| Crystal | Space group | Case | Method | Ionization potential [eV] |
|---|---|---|---|---|
| CuGaSSe(010) surface | Cc | 3.9 Å film | LDA | 5.8 |